transition-state theory on r2SCAN-D4//PBE0-D3(BJ) run on the gas-phase reaction MoBr5 + SiH4 → MoHBr4 + SiH3Br (remark: not checked against measurements) finished: log10 k_eff (s⁻¹) per molecule at 100 Pa co-reactant pressure and 200 °C = -3.8, log10 k_eff (s⁻¹) per molecule at 100 Pa co-reactant pressure and 300 °C = -2.7, log10 k_eff (s⁻¹) per molecule at 100 Pa co-reactant pressure and 400 °C = -2.0
DFT (LDA) run on (Mg, Ti)-codoped w-GaN with Mg on 4.17% and Ti on 4.17% of cation sites, zero pressure, one Ga44Mg2Ti2N48 SQS (remark: not checked against measurements) finished: clamped static relative permittivity perpendicular to the c axis = 10.06, static relative permittivity ε_r along c at constant strain = 11.25
ωB97M-V/SMD//B3LYP-D4 run on the aqueous cleavage of the Ti-O bond of Ti(OH)3-OSi(OH)3 (a cluster model of a silicate of Ti) by H3PO4, 3 further explicit waters, etchant at 1 mol/L, a path on which the metal first binds the new group (remark: this method missed its lab check; the metal has fewer neighbors than in many solids, so may react far more easily than its film; the metal may hold too few waters; ωB97M-V's barriers on metals are below measured ones; forms with a further bridge, which can be much lower, were left out) finished: gas-phase electronic contribution to the activation free energy at 25 °C = 35.5 kJ mol⁻¹, solvation part of ΔG_act (continuum model, T = 25 °C) = 25.0 kJ mol⁻¹, ΔZPE‡ at 25 °C = -10.7 kJ mol⁻¹, thermal enthalpy term in the activation free energy at 25 °C = 0.0 kJ mol⁻¹, entropic contribution (−TΔS‡) to the Gibbs free energy of activation at 25 °C = -1.4 kJ mol⁻¹
ωB97M-V//ωB97X-D3(BJ) run on gaseous Nb(NtBu)Cl, name: (tert-butylimido)chloroniobium (remark: a ground state's spin is unsure; spin-contaminated) finished: E(anion//anion) − E(anion//neutral) = -0.33 eV
DFT (r2SCAN) run on Zr (P63/mmc), Cr on Zr's site at the I2 stacking fault on (0001) finished: distance between chromium and its closest atom, for Cr on the site nearest the fault plane = 3.146 angstrom, shortest interatomic distance to Cr at a site far from the fault = 3.128 angstrom, V_rel (far from the fault) = -7.2 Å^3
r2SCAN+rVV10 on rescaled rev-vdW-DF2 geometries run on out-diffusion of boron at the (0001) face of ruthenium, 1.7 B nm⁻², initial state: lowest-energy site 2.15–4.3 Å deep, final state: lowest-energy site ≤ 2.15 Å deep (remark: not checked against measurements) finished: overall activation barrier E_a (not ZPE-corrected) = 2.12 eV
r2SCAN+rVV10 run on hydroxylated monoclinic HfO2(-111), with 2.3 terminal OH and 2.3 bridging OH per nm², O atom (in C9H17HfN2O3; bonded to O and C) of the adsorbed product of the step O-Hf(C5H5)(NMe2)2* + O3 → O-Hf(C5H5)(NMe2)(NMeCH2-OOOH)* (earlier: HfCp(NMe2)3 binds at O-H and loses NMe2 as HNMe2), coverage 0.76 per nm² (remark: the product may have lower forms) finished: bond length d(O-O) = 1.40 angstrom, bond length d(O-C) = 1.46 angstrom, z coordinate relative to the highest non-hydrogen atom of the slab without adsorbate = 1.6 angstrom
hybrid DFT (HSE06) run on substitutional Co on the N site (Co_N) in freestanding monolayer h-BN (remark: depends on the cell's size; a hybrid suits the metal reservoir poorly; a lower bound, as the guest's own compounds aren't counted; not checked against measurements) finished: zero-charge defect formation energy, boron-rich growth conditions, bulk hcp Co as reference phase = 5.10 eV, zero-charge defect formation energy, nitrogen-rich growth conditions, bulk hcp Co as reference phase = 7.77 eV